A Ga atom (bonded to 4 O at 1.80 to 1.88 Å) in melt-quenched amorphous InGaZnO4 (quench rate 270 K/ps) (non-defective cell, melt-quench realization 2) was studied in r²SCAN (remark: such values missed their lab check; a learned potential made the glass), where its quadrupole coupling C_Q of ⁷¹Ga equals 13.9 MHz and its field-gradient asymmetry η equals 0.56.
A Ga atom (bonded to 4 O; 3.25 Å from the defect) at an O vacancy (charge +2; the missing O was bonded to 2 Ga and 1 Zn; nearest metals Zn at 2.1 Å, Ga at 2.7 Å, Ga at 2.9 Å, Ga at 3.3 Å and Ga at 3.3 Å) in amorphous In-Ga-Zn-O (In:Ga:Zn = 1:2:1) was studied in LAK on r2SCAN geometries (remark: such values missed their lab check; a learned potential made the glass; includes a lasting rearrangement of the glass), where its quadrupole coupling C_Q of ⁷¹Ga equals 10.7 MHz.
Within r²SCAN, a Ga atom (bonded to 3 O; to 4 O without the defect; 3.10 Å from the defect) at interstitial H (charge -1; as a hydroxyl; nearest metals Zn at 2.5 Å, In at 2.7 Å, Zn at 2.7 Å, In at 3.0 Å and Ga at 3.1 Å) in amorphous In-Ga-Zn-O (In:Ga:Zn = 2:2:1) (remark: such values missed their lab check; a learned potential made the glass; metals trap two of the electrons, and in HSE06 such forms are almost never as stable as charge +1) is found to have a quadrupole coupling C_Q of ⁷¹Ga of 19.7 MHz and a field-gradient asymmetry η of 0.42.
A Ga atom (bonded to 4 O at 1.79 to 1.94 Å) (the lower in coupling of 2 such) in amorphous gallium zinc oxide with an atomic Ga:Zn ratio of 1:5 (non-defective cell, melt-quench realization 2) was studied in HSE06 on r2SCAN geometries (remark: such values missed their lab check; a learned potential made the glass), where its quadrupole coupling C_Q of ⁷¹Ga equals -23.6 MHz.